{"formula": "In₂SiGeO₇", "sg": "Cm", "xc": "DFT (PBE)", "remark": "doubtful", "hole effective mass (harmonic mean over directions) [m0]": 2.324}
{"formula": "dhcp Al", "xc": "DFT (LDA)", "remark": "doubtful", "N(E) within ~0.4 eV of EF [states/eV per atom]": 0.450}
{"formula": "Ti₃SeS₂", "sg": "Cm", "case": "Hf-for-Ti substitution (next to 3 S and 3 Se), 1 in 18", "xc": "DFT (PBE)", "remark": "doubtful: it includes the strain energy of another functional's geometry", "energy of substitution [eV]": 0.0}
{"formula": "AgCuSn", "sg": "I4/mmm", "xc": "DFT (PBEsol)", "heat of formation [eV per atom]": 0.0}
{"formula": "ordered Ge₀.₂₅Si₀.₇₅", "sg": "R3m", "case": "under +1% of biaxial strain in the (0001) plane ({111} on the underlying cubic axes)", "xc": "AM05", "calculated widest DOS gap near the Fermi level EF [eV]": 0.436, "calculated energy separation between the highest filled and lowest empty states [eV]": 0.436}
{"formula": "hexagonal ZnTe", "sg": "P6₃mc", "case": "neutral vacant Zn site, 36-atom cell, Zn-rich", "xc": "DFT (PBEsol)", "formation enthalpy [eV]": 2.1}
{"formula": "CoPtGeSi", "sg": "Pmn21", "case": "(100) surface, 7.0 Å film", "xc": "PW91", "E_vac − EF [eV]": 4.6}
{"formula": "Fe", "case": "film with its surfaces parallel to the (001) planes, about 7 Å thick", "xc": "WC", "E_vac − EF [eV]": 3.4}